First-principles data

Task: estimate the transition-state theory on rev-vdW-DF2//r2SCAN+rVV10 result for the reaction Mo(cht)(CO)3 → Mo(cht)(CO)2* + CO* (and then CO leaves to the gas; Mo(cht)(CO)3 = tricarbonyl(cycloheptatriene)molybdenum) at a full inhibitor layer of ethanol (bound by EtOH → C2H5O* + ½ H2; 6.7 per nm²) on bare (100) face of TiN (supercell area 1.78 nm², p<sub>gas</sub> = 10 Pa) (remark: not checked against measurements; a higher saddle may lie on the way; from a constrained structure, not a true saddle; its electronic state is in doubt; with estimated vibrations).
Answer: log10 of the net rate per site in s⁻¹ at 150 °C, ignoring competing reactions -28.0, log10 of the net rate per site in s⁻¹ at 250 °C, ignoring competing reactions -23.3 and log10 of the net rate per site in s⁻¹ at 350 °C, ignoring competing reactions -20.0

Task: estimate the transition-state theory on optB88-vdW//r2SCAN+rVV10 result for the reaction O-H* + InCp → O-In* + CpH (InCp = (cyclopentadienyl)indium) at a full inhibitor layer of (dimethylamino)trimethylsilane (bound by SiMe3(NMe2) + H* → SiC3H9* + C2H7N; 2.5 per nm²), less one molecule per cell, on amorphous HfO2 with 6.7 OH per nm² (1.19 nm² cell, gas at 10 Pa) (remark: not checked against measurements; one patch of a glass that a learned potential made; with estimated vibrations).
Answer: log10 of the net rate per site in s⁻¹ at 150 °C, ignoring competing reactions 2.6, log10 of the net rate per site in s⁻¹ at 250 °C, ignoring competing reactions 2.2 and log10 of the net rate per site in s⁻¹ at 350 °C, ignoring competing reactions 2.0

Q: What does transition-state theory on optB88-vdW//r2SCAN+rVV10 give for the reaction O-H* + Co(iPr-amd)2 → O-Co(iPr-amd)* + HiPr-amd (Co(iPr-amd)2 = bis(N,N'-diisopropylacetamidinato)cobalt) on methylated amorphous SiO2 (a model of SiOCH), with 2.8 Si-CH3 and 1.4 OH per nm² (1.45 nm² cell, gas at 10 Pa) (remark: r2SCAN+rVV10 missed its lab check on sticking probabilities; one patch of a glass that a learned potential made; the slab may have a lower form)?
A: The log10 of the net rate per site in s⁻¹ at 150 °C, ignoring competing reactions is 4.1, the log10 of the net rate per site in s⁻¹ at 250 °C, ignoring competing reactions is 4.1, the log10 of the net rate per site in s⁻¹ at 350 °C, ignoring competing reactions is 4.0 and the log10 of the net rate per site in s⁻¹ at 450 °C, ignoring competing reactions is 3.7.

Q: What does transition-state theory on optB88-vdW//r2SCAN+rVV10 give for the reaction Ru(EtCp)2 → C14H17Ru* + H* (by C-H scission; Ru(EtCp)2 = bis(ethylcyclopentadienyl)ruthenium) at a full inhibitor layer of 1-hexene (bound by BuCHCH2 → C6H11* + ½ H2; 2.7 per nm²) on bare Cu(111) (1.48 nm² cell, gas at 10 Pa) (remark: not checked against measurements; an unconfirmed saddle; assumes that the H is carried off; with estimated vibrations)?
A: The log10 of the net rate per site in s⁻¹ at 150 °C, ignoring competing reactions is -6.8, the log10 of the net rate per site in s⁻¹ at 250 °C, ignoring competing reactions is -5.6 and the log10 of the net rate per site in s⁻¹ at 350 °C, ignoring competing reactions is -4.8.

Q: What does transition-state theory on r2SCAN+rVV10 give for the reaction Hf(NMe2)4 → C8H23HfN4* + H* (by C-H scission; Hf(NMe2)4 = tetrakis(dimethylamido)hafnium) at a full inhibitor layer of 1-octanethiol (bound by OctSH → C8H17S* + ½ H2; 6.1 per nm²) on clean W(110) surface (supercell area 1.48 nm², p<sub>gas</sub> = 10 Pa) (remark: not checked against measurements; from a constrained structure, not a true saddle; the final products' energy is unknown; with estimated vibrations)?
A: The log10 of the net rate per site in s⁻¹ at 150 °C, ignoring competing reactions is -137.5, the log10 of the net rate per site in s⁻¹ at 250 °C, ignoring competing reactions is -112.5 and the log10 of the net rate per site in s⁻¹ at 350 °C, ignoring competing reactions is -95.5.

Q: What does transition-state theory on r2SCAN+rVV10 give for the reaction TiBr4 → TiBr3* + Br* at a full inhibitor layer of aniline (bound by aniline → C6H6N* + ½ H2; 1.9 per nm²), less one molecule per cell, on clean Ru(0001) surface (supercell area 1.57 nm², p<sub>gas</sub> = 10 Pa) (remark: not checked against measurements; from a constrained structure, not a true saddle; other bonds change too; with estimated vibrations)?
A: The log10 of the net rate per site in s⁻¹ at 250 °C, ignoring competing reactions is 4.1, the log10 of the net rate per site in s⁻¹ at 400 °C, ignoring competing reactions is 4.0 and the log10 of the net rate per site in s⁻¹ at 550 °C, ignoring competing reactions is 4.0.